Simulation summary

low-cristobalite SiO2(101) with 4.9 single silanol groups per square nanometre, reaction Al-O-H* + HfCl4 → Al-O-HfCl3* + HCl (next cycle's ligand exchange; following O-H* + AlMe3 → O-AlMe2* + CH4 and then O-AlMe2* + H2O → O-AlMe(OH)* + CH4 and then O-AlMe(OH)* + H2O → O-Al(OH)2* + CH4; the grafted Al is bonded to one O and one OH of the surface), cell cross-section 1.63 nm² parallel to the surface by r2SCAN+rVV10 => formed Hf-O bond length in the final state (FS) 1.89 Å